Calculated properties

With HSE06 on r2SCAN geometries, we obtain for an O atom (bonded to 4 In; 3.00 Å from the defect) at an O vacancy with one H 2.6 Å away (charge -1; as H on metal; the missing O was bonded to 4 In; the metals nearest to the vacant site are In at 1.8 Å, In at 2.1 Å, In at 2.3 Å, In at 3.0 Å and In at 3.9 Å) in In2O3 with an amorphous structure (remark: such values missed their lab check; a learned potential made the glass; it may ionize in a larger cell; metals trap two of the electrons, and in HSE06 such forms are almost never as stable as charge +1) an electric quadrupole coupling constant C_Q of the O-17 nucleus of 4.14 MHz. With RPBE//rev-vdW-DF2, we obtain for the surface reaction Si2H6* → SiH3SiH2* + H* on silicon-terminated tetragonal MoSi2(112) precovered with 1.8 C6H6/nm² (in-plane cell area 1.65 nm²) (remark: not checked against measurements; an adsorbed state may be short-lived) a reaction energy at infinite separation of the adsorbed species of -0.65 eV. With HSE06, we obtain for monoclinic (P21/c) Hf0.75Zr0.25O2 with Si on 3.12% of the cation sites (stress-free, one quasi-random Hf23Zr8SiO64 cell) (remark: not checked against measurements) a mean optical dielectric constant of 4.30. Calculations on a C atom (bonded to O and Co, and to 3 Ru of the surface) of intact adsorbed Co(CO)3(NO) on clean Ru(0001) surface (0.99 nm⁻² coverage) with RPBE ΔSCF on r2SCAN+rVV10 geometries (remark: not checked against measurements; partly dissociated, with a bond stretched by over 18%) yield a C 1s BE shift (adsorbate-free surface WF added, ref. C bound to O and Co in Co(CO)3(NO) gas) of -3.22 eV. With HSE06, we obtain for Ge on Hf's site in HfZrO4 [Pc] (net spin 0 μB at charge 0 and 1 μB at charge -1) (remark: one charge is never the lowest (negative U); one vibration describes it poorly; such values missed their lab check) a S (q = 0, from the q = -1 geometry) of 43, an effective mode energy in charge state 0, one-dimensional 0/-1 configuration coordinate of 39 meV and an effective mode energy in charge state -1, one-dimensional 0/-1 configuration coordinate of 28 meV. With LAK with a full core hole on r2SCAN geometries, we obtain for an O atom (neighbours Zn at 1.90 Å (which has 4 O), Zn at 1.95 Å (4 O), Zn at 2.01 Å (4 O), In at 2.16 Å (5 O)) in a-InZnO (In:Zn = 1:3) (pristine, quenched model 7, 1 eV broadening, energies calibrated against the measured ZnO peak) (remark: not checked against measurements; a learned potential made the glass) an O K-edge absorption intensity at the top of peak 1 of 2 (as a cross section) of 1.03 Mb and an absolute height of the 2nd of 2 peaks in the oxygen K-edge absorption spectrum of 0.48 Mb. With r2SCAN+rVV10 with spin–orbit coupling, we obtain for an adsorbed Al adatom on a free-standing single puckered layer of GeS (remark: the same atoms are lower as another defect; such values missed their lab check) a trap level E_t − E_v (0/+1) of 1.21 eV, a donor ionization energy (0/+1) of 0.75 eV, an absolute (+1/0) transition level (vacuum level = 0) of -4.12 eV, an acceptor ionization energy (-1/0) of 1.45 eV, a trap depth E_c − E_t (-1/0) of 0.51 eV and an absolute (0/-1) transition level (vacuum level = 0) of -3.89 eV. With GGA-PBEsol, we obtain for Fe_6 adsorbed on a 2D h-BN monolayer (minimum-energy configuration found, non-reacted with the surface) (remark: the same calculation in r2SCAN+rVV10 missed its lab check) an island binding energy per atom with respect to well-separated adatoms (> 0 if bound) of 2.70 eV, an adatom detachment energy (one atom, final state an isolated adatom) of 3.98 eV, a formation energy per atom with respect to bulk metal of 2.39 eV, a cohesive energy per atom of the adsorbed cluster, including its bonding to the surface, vs. free atoms (positive = bound) of 3.27 eV, a binding energy relative to separate adsorbed clusters of 4 and 2 atoms (positive if bound) of 5.07 eV and a binding energy relative to separate adsorbed clusters of 3 and 3 atoms (positive if bound) of 4.51 eV. Calculations on the gas-phase ligand exchange Al(CH3)2Cl + SiH(CH3)3 → AlH(CH3)Cl + Si(CH3)4 with transition-state theory with Eckart tunneling on ωB97M-V//ωB97X-D3(BJ) (remark: not checked against measurements) yield a high-pressure-limit log₁₀(reaction efficiency per collision) at 100 °C of -19.8, a high-pressure-limit log₁₀(reaction efficiency per collision) at 200 °C of -16.9, a high-pressure-limit log₁₀(reaction efficiency per collision) at 300 °C of -15.0 and a high-pressure-limit log₁₀(reaction efficiency per collision) at 400 °C of -13.7. With PBEsol on HSE06 geometries, we obtain for a pair made of Be replacing Si and O in an interstitial position (Be_Si–O_i) in 4H-carborundum (4H polytype, charge -1, spin 1/2, on the quasi-cubic site of Si, about Cs symmetry, nucleus: C with 4 Si at 1.86 to 1.90 Å, 2.83 Å from the atom with the most spin, mean of 2 alike) an A_iso(¹³C) of 16.6 MHz, a b(¹³C) (where A∥ = a + 2b) of 3.11 MHz and an atomic spin population (Voronoi partitioning) of 0.030 electrons. With RPBE//r2SCAN+rVV10, we obtain for the etch step (*O)3Si(OH) + HF(g) → (*O)2SiF(OH) + *OH (HF breaking the Si-O back bond, with a neighbouring group of the surface as the proton's relay) on amorphous SiO2 terminated with free OH groups at 1.4 per nm² (four-coordinate Si site, Si-O = 1.62/1.64/1.64/1.66 Å in the initial state, 1.64 Å bond dissociates, 1.45 nm² periodic cell) (remark: r2SCAN+rVV10 missed its lab check on barriers; one patch of a glass that a learned potential made; one site of one small amorphous model; other bonds change too; the surface is metastable, as it has a lower form) an activation energy from the adsorbed state of 1.74 eV, a ΔE‡ measured from the separated reactants of 1.56 eV and an energy barrier for the reverse reaction of 1.93 eV. With r²SCAN, we obtain for an In atom (bonded to 6 O; 3.81 Å from the defect) at interstitial H (charge -1; as H on metal; nearest metals In at 1.8 Å, Ga at 2.3 Å, In at 2.9 Å, In at 2.9 Å and In at 3.7 Å) in amorphous phase of In-Ga-Zn-O with 10:1:1 cation stoichiometry (remark: such values missed their lab check, which had only other elements; a learned potential made the glass; usually not the lowest form at this charge) a ¹¹⁵In NQCC (C_Q) of 108 MHz and a η (EFG) of 0.80. Calculations on a single Sb adatom on graphene with transition-state theory on PBEsol (remark: the same calculation in r2SCAN+rVV10 missed its lab check on barriers; a barrier under about 0.01 eV isn't resolved; the prefactor is assumed, and may be tenfold off; only a scale, as the barrier is under 3 kT) yield a jump rate per path along the easiest diffusion direction at 25 °C of 6e+12 s⁻¹, a jump rate per path along the easiest diffusion direction at 100 °C of 7.5e+12 s⁻¹, a jump rate per path along the easiest diffusion direction at 250 °C of 1.1e+13 s⁻¹ and a jump rate per path along the easiest diffusion direction at 400 °C of 1.4e+13 s⁻¹. Calculations on an In atom (bonded to 5 O; 3.38 Å from the defect) at an O vacancy holding two H (charge 0; as two H on metals; the missing O was bonded to 4 In; nearest metals In at 2.2 Å, In at 2.2 Å, In at 2.2 Å, In at 2.4 Å and In at 3.7 Å) in a-InGaO (In:Ga = 3:1) with HSE06 on r2SCAN geometries (remark: such values missed their lab check, which had only other elements; a learned potential made the glass) yield a ¹¹⁵In NQCC (C_Q) of 220 MHz. Calculations on Rh(hfac)(CO)2 adsorbed on Rh(211) precovered with 5.6 CH3 per nm² (1.78 nm² cell, hfac: hexafluoroacetylacetonate) with rev-vdW-DF2 yield a shortest bond from adsorbate Rh to surface Rh of 2.61 Å, a d(C_ads–Rh_surf), shortest of 1.99 Å, an intramolecular Rh–C bond length of the adsorbed species of 2.00 Å, a d_max(C-O) within the adsorbate of 1.31 Å, an intramolecular Rh–O bond length of the adsorbed species of 2.07 Å and a longest C-C bond length in the adsorbate of 1.55 Å. Calculations on Ni at the coincidence-site interface joining Mo(110) to TiN(001) (A = 0.84 nm² per solute, coincidence lattice of 12:10 surface meshes, azimuthal rotation 26.2°, TiN strained by -1.9% and -4.1%) with GGA-PBEsol (remark: the same calculation in r2SCAN missed its lab check; an idealized interface, with no sites tried inside the TiN; the fracture surfaces are metastable) yield a change in ideal work of separation per segregant atom, Rice-Wang thermodynamic model, segregant on the Mo fracture surface (negative if embrittling) of -0.34 eV. Calculations on the gas-phase ion-pair formation e⁻ + PH(NEt2)2 → P(NEt2)2⁺ + H⁻ + e⁻ with PBE0-D3(BJ)//ωB97X-D3(BJ) (remark: not checked against measurements) yield a thermochemical onset at 0 K of 7.78 eV. With HSE06, we obtain for a pair made of Zr replacing Ga and a Ga vacancy defect (Zr_Ga–Vac_Ga) in beta-gallium sesquioxide [C2/m] (at Ga sites with 4 O neighbors (average 1.84 Å) and 4 O neighbors (average 1.84 Å), spin moment 2 μB in the 0 charge state and 1 μB in the -1 charge state) (remark: it has rearranged away from the named sites; one charge is never the lowest (negative U); the carrier changes its orbital on the way; such barriers missed their lab check, and real ones can be far lower) a Marcus barrier height for electron trapping at the defect with charge 0 of 0.21 eV. With r²SCAN, we obtain for an In atom (bonded to 5 O; 3.75 Å from the defect) at interstitial H (charge +1; as a hydroxyl; nearest metals Ga at 2.4 Å, Zn at 2.4 Å, Zn at 2.7 Å, In at 3.0 Å and In at 3.2 Å) in amorphous phase of In-Ga-Zn-O with 3:1:1 cation stoichiometry (remark: such values missed their lab check, which had only other elements; a learned potential made the glass) a ¹¹⁵In NQCC (C_Q) of -137 MHz and a η (EFG) of 0.66. With r2SCAN+rVV10, we obtain for Al/Mo-substituted TiO2 with the α-PbO2 crystal structure (2 Ti-site Al and 1 Ti-site Mo per 16 f.u.) (most favorable arrangement found, no external stress) (remark: this method missed its lab check; these methods wrongly put other TiO2 phases below rutile; the α-PbO2-type cell's phonons weren't tested) a total energy referenced to the rutile polymorph of -15.2 meV per formula unit. Calculations on Pca2₁ HfO2 with 6.25% Ba on cation sites, compensated by vacancies on 3.12% of O sites (film constrained in plane to the (001) net of the polar phase, biaxially strained by -2%, own lowest-energy orientation, alloy modeled by one Hf30Ba2O62 SQS) with HSE06 on r2SCAN+rVV10 geometries (remark: not checked against measurements) yield a theoretical band gap (counting any defect levels) of 5.5 eV. Calculations on the reaction AlH(N(CH3)2)2* → Al(N(CH3)2)2* + H* on Al-terminated NiAl(100) with optB88-vdW//rev-vdW-DF2 (remark: this method puts whole depositions too far uphill) yield a reaction energy at infinite separation of the adsorbed species of 0.16 eV. Calculations on O interstitial defect near the interface between SiO2 and the underlying Si3N4 (amorphous Si3N4 layer, 1.4 Å away from interface 2, bonded to 2 silicon atom(s) when the charge is +2 and 2 when it is -2) with HSE06 (remark: one site in one model; a metastable level; its depth differs with its charge; this method missed its lab check) yield a 0/-1 CTL referenced to the VBM of amorphous Si3N4 of 2.29 eV, a thermodynamic transition level (0/-1), energy below the conduction band minimum of amorphous Si3N4 of 2.16 eV, a 0/-1 CTL referenced to the VBM of amorphous SiO2 of 4.62 eV and a thermodynamic transition level (0/-1), energy below the conduction band minimum of amorphous SiO2 of 2.86 eV. Calculations on the first transition state in the aqueous cleavage of the Si-O bond of SiH(CH3)2-OSiH3 (a cluster model of a silylated oxide or low-k film) by HF2⁻ (3 further explicit waters, etchant at 1 mol/L, associative path; at this point: Si-F forms) with B3LYP-D4/C-PCM yield a Si–O_LG distance (LG: leaving group) of 1.751 Å, an imaginary frequency magnitude of 70 cm-1, a Si-F distance (forming bond) of 2.503 Å and an attack angle relative to the bond to the leaving group of 169 deg. With DD-PBE0 on HSE06 geometries, we obtain for Rh in an interstitial position (Rh_i) in m-hafnium(IV) oxide (charge +2, spin 1/2, about Ci symmetry, nucleus: Hf with 7 O at 2.04 to 2.25 Å and 1 Rh at 2.57 Å, 2.57 Å from the atom with the most spin, mean of 2 alike) an atomic spin population (Voronoi partitioning) of -0.003 electrons. Calculations on C on Si's site near the interface of pseudomorphic Si0.75Ge0.25 on Si(001) (z = 3.4 Å into Si0.75Ge0.25, with z = 0 at interface 1) with HSE06 (remark: one site in one model; shallow levels aren't counted) yield a thermodynamically stable charge state for all Fermi levels in the Si0.75Ge0.25 gap of 0.00 e. Calculations on an O atom (bonded to 2 In and 1 Ga; 2.69 Å from the defect) at interstitial H (charge -1; as H on metal; nearest metals In at 1.8 Å, In at 2.2 Å, In at 2.5 Å, Ga at 3.0 Å and Ga at 3.2 Å) in a-InGaO (In:Ga = 1:1) with LAK on r2SCAN geometries (remark: such values missed their lab check; a learned potential made the glass; usually not the lowest form at this charge) yield an electric quadrupole coupling constant C_Q of the O-17 nucleus of -2.93 MHz. With r²SCAN, we obtain for an O atom (bonded to 2 In and 2 Zn; 3.31 Å from the defect) at an O vacancy (charge +2; the missing O was bonded to 1 Ga and 3 Zn; nearest metals Zn at 1.7 Å, Zn at 2.4 Å, Ga at 2.4 Å, Zn at 3.0 Å and Ga at 3.3 Å) in amorphous phase of In-Ga-Zn-O with 1:1:2 cation stoichiometry (remark: not checked against measurements; a learned potential made the glass; includes a lasting rearrangement of the glass; without the cell's charged background, about 0.2 eV higher per unit of positive charge; with the core hole its sign may differ) an initial-state contribution to the O 1s binding energy shift from the average over O atoms in the defect-free film of -0.20 eV and an initial-state O 1s core-level shift (CLS) from the same atom's binding energy in the pristine structure of -0.25 eV. With LAK on r2SCAN geometries, we obtain for an O atom (bonded to 3 In and 1 Zn; 3.17 Å from the defect) at interstitial H (charge -1; as H on metal; nearest metals In at 1.9 Å, In at 1.9 Å, In at 2.5 Å, In at 3.1 Å and In at 3.4 Å) in a-InZnO (In:Zn = 2:1) (remark: such values missed their lab check; a learned potential made the glass; the structure isn't a minimum in HSE06; usually not the lowest form at this charge; includes a lasting rearrangement of the glass; the sign means little, as η is near 1) an electric quadrupole coupling constant C_Q of the O-17 nucleus of 2.96 MHz. Calculations on the gas-phase dissociative electron attachment e⁻ + BMe3(PMe3) → BMe2(PMe3)⁻ + CH3 with CCSD(T)//ωB97X-D3(BJ) (remark: not checked against measurements) yield a thermochemical onset at 0 K of 3.80 eV. With LC-ωPBE-D3(BJ)/SMD//B3LYP-D4, we obtain for the aqueous cleavage of the Si-H bond of Si-H at a corner of a ten-atom cage cut from silicon and capped with H, as on a (111) face (a cluster model of silicon) by acid hydrolysis with H3O⁺ (3 further explicit waters, etchant at 1 mol/L, direct path with no adduct) (remark: this method missed its lab check; the change with temperature is unreliable; probably too high, as the hydronium must stay beside the bond) a log10 of the per-bond transition state theory rate in s⁻¹ at 80 °C in 1 M etchant of -17.2 and a log10 of the per-bond transition state theory rate in s⁻¹ at 160 °C in 1 M etchant of -13.5. Calculations on Ir(CH2CHCH2)3* → Ir(CH2CHCH2)2(CH2CCH2)* + H* on Ir(111) precovered with 1.9 CH2CHCH2/nm² (in-plane cell area 1.61 nm²) with rev-vdW-DF2 (remark: this method missed its lab check on clean surfaces' barriers; any barrier to entering the layer is left out) yield a TS energy vs. gas-phase reactant of -0.68 eV.